First-principles data

r2SCAN with spin–orbit coupling gives Rb2Li3AlO4 (space group Ibam, no. 72) a r²SCAN energy gap with spin-orbit interaction of 4.89 eV.

r2SCAN with spin–orbit coupling gives Se2S (space group P1, no. 1) a r²SCAN energy gap with spin-orbit interaction of 1.35 eV.

r2SCAN with spin–orbit coupling predicts that K2MoO3(C2O4)·H2O (space group P21/c, no. 14) has a r²SCAN energy gap with spin-orbit interaction of 3.25 eV.

r2SCAN with spin–orbit coupling predicts that CsK2AgBr4 (space group Cmcm, no. 63) has a r²SCAN energy gap with spin-orbit interaction of 3.49 eV.